With DFT-r2SCAN, we obtain for amorphous SiO2 covered by Ga3Hf (remark: a learned potential made the glass) an effective work function of 4.383 eV, a work function of the parted electrode of 4.317 eV and a unrelaxed work of separation of 0.277 J/m².

Calculations on amorphous ZrO2 covered by Sr3Ti with DFT-r2SCAN (remark: a learned potential made the glass; this method failed a lab check: effective work function on HfO₂) yield an effective work function of 3.554 eV.

Calculations on amorphous HfSiO4 covered by Tl with DFT-r2SCAN (remark: a learned potential made the glass; this method failed a lab check: effective work function on HfO₂) yield an effective work function of 3.850 eV.

With DFT-r2SCAN, we obtain for amorphous SiO2 covered by Fe3Nb (remark: a learned potential made the glass) an effective work function of 3.885 eV and a work function of the parted electrode of 3.834 eV.

Calculations on amorphous Al2O3 covered by crystalline Ta3HfC4, with 4.5 interfacial O atoms per nm² with DFT-r2SCAN (remark: a learned potential made the glass; this method failed its lab check) yield an effective work function of 4.113 eV.

Calculations on amorphous ZrO2 covered by Ni3Os with DFT-r2SCAN (remark: a learned potential made the glass; this method failed a lab check: effective work function on HfO₂) yield an effective work function of 4.393 eV.

Calculations on amorphous ZrO2 covered by Ru3V with DFT-r2SCAN (remark: a learned potential made the glass; this method failed a lab check: effective work function on HfO₂) yield an effective work function of 4.272 eV.

Calculations on amorphous Al2O3 covered by crystalline CuPt, with 2 interfacial O atoms per nm² with DFT-r2SCAN (remark: a learned potential made the glass; this method failed its lab check) yield an effective work function of 6.230 eV.

Calculations on MoPt on amorphous Al2O3 with DFT-r2SCAN (remark: a learned potential made the glass; this method failed a lab check: effective work function on HfO₂) yield an effective work function of 4.650 eV.

Calculations on amorphous Al2O3 covered by TaZn with DFT-r2SCAN (remark: a learned potential made the glass; this method failed a lab check: effective work function on HfO₂) yield an effective work function of 3.954 eV.

With DFT-r2SCAN, we obtain for amorphous HfSiO4 covered by crystalline MgTa, with 2 interfacial O atoms per nm² (remark: a learned potential made the glass; this method failed its lab check) an effective work function of 3.690 eV.

Calculations on amorphous ZrO2 covered by TiV with DFT-r2SCAN (remark: a learned potential made the glass; this method failed a lab check: effective work function on HfO₂) yield an effective work function of 3.850 eV.

With DFT-r2SCAN, we obtain for amorphous HfO2 covered by largely disordered Ca3Ba, with 2 interfacial O atoms per nm² (remark: a learned potential made the glass; this method failed its lab check) an effective work function of 3.292 eV.

With DFT-r2SCAN, we obtain for amorphous ZrO2 covered by AgAl (remark: a learned potential made the glass; this method failed a lab check: effective work function on HfO₂) an effective work function of 3.697 eV.

Calculations on amorphous HfSiO4 covered by IrV with DFT-r2SCAN (remark: a learned potential made the glass; this method failed a lab check: effective work function on HfO₂) yield an effective work function of 4.507 eV.

Calculations on amorphous HfO2 covered by crystalline MoAlN2, with 4.5 interfacial O atoms per nm² with DFT-r2SCAN (remark: a learned potential made the glass; this method failed its lab check) yield an effective work function of 4.841 eV.